Q: What does r²SCAN ΔSCF on r²SCAN+rVV10 geometries give for a C atom (in C7H5O2Ru; bonded to O and Ru; one of 2 alike) of the adsorbed product of the step O-H* + RuCpEt(CO)2 → O-Ru(C5H5)(CO)2* + C2H6 on α-cristobalite SiO2(101) with 4.9 Q³ silanols/nm² (θ = 0.61 nm⁻²) (remark: its lab check passed, but had no case like this; the product may have lower forms)?
A: The C 1s XPS peak position on a binding-energy scale zeroed at the adsorbate-free surface's vacuum level and calibrated with one measured line is 293.51 eV.